Calculated properties

1. gaseous CClBr, name: bromochloromethylene: ωB97M-V//ωB97X-D3(BJ) energy change on structural relaxation of the cation after vertical ionization -0.83 eV, energy of the relaxed anion relative to the anion at the neutral geometry -0.34 eV
2. gaseous HfF3, name: hafnium trifluoride: ωB97M-V//ωB97X-D3(BJ) energy change on structural relaxation of the cation after vertical ionization -0.32 eV, energy of the relaxed anion relative to the anion at the neutral geometry 0.00 eV
3. gaseous MoOCl(OiPr), name: chloro(isopropoxo)oxomolybdenum: ωB97M-V//ωB97X-D3(BJ) energy change on structural relaxation of the cation after vertical ionization -0.48 eV, energy of the relaxed anion relative to the anion at the neutral geometry -0.15 eV
4. gaseous PtCl2(CO)2, name: dicarbonyldichloroplatinum: ωB97M-V//ωB97X-D3(BJ) energy change on structural relaxation of the cation after vertical ionization -0.52 eV, energy of the relaxed anion relative to the anion at the neutral geometry -0.69 eV
5. gaseous ReO2Me, name: methyldioxorhenium: ωB97M-V//ωB97X-D3(BJ) energy change on structural relaxation of the cation after vertical ionization -0.27 eV, energy of the relaxed anion relative to the anion at the neutral geometry -0.67 eV
6. gaseous SnH(OMe)3, name: hydridotrimethoxotin: ωB97M-V//ωB97X-D3(BJ) energy change on structural relaxation of the cation after vertical ionization -0.76 eV
7. gaseous BHEt2, name: diethylborane: ωB97M-V//ωB97X-D3(BJ) energy change on structural relaxation of the cation after vertical ionization -0.81 eV
8. gaseous Si(OMe)3(OiPr), name: isopropoxytrimethoxysilane: ωB97M-V//ωB97X-D3(BJ) energy change on structural relaxation of the cation after vertical ionization -0.81 eV